First-principles data

Crystal	Space group	System	Functional	Remark	Energy of formation [eV]
PbTa$_2$K$_3$O$_9$	P-3m1	neutral lead-on-tantalum antisite, 30 atoms per supercell, pure elements as reference	PBEsol	-	9.99
AlB$_3$N$_4$	P-43m	neutral interstitial nitrogen, 32 atoms per supercell, pure elements as reference	HSE06	-	5.61
In5As3S3	Pm	neutral In vacancy (next to 3 As and 1 S), 33-atom cell, from the pure elements	r²SCAN	-	3.84
RhZrMg$_2$	F-43m	neutral vacant rhodium site, 32 atoms per supercell, pure elements as reference	LDA	-	3.07
Bi$_2$In$_2$Se$_5$	P-3m1	neutral indium-on-selenium antisite (next to 3 Bi and 3 In), 36 atoms per supercell, pure elements as reference	LDA	-	1.42
In3Ga3AlSb7	P1	neutral Al interstitial, 28-atom cell, from the pure elements	PBEsol	doubtful: it includes the strain energy of another functional's geometry	1.68
Ba2YAuO6	Fm-3m	neutral O vacancy, 40-atom cell, from the pure elements	SevenNet-0 (machine-learned potential)	-	0.78
BaPt2Zn2	I4/mmm	neutral H interstitial, 25-atom cell, from the pure elements	r²SCAN	-	-0.27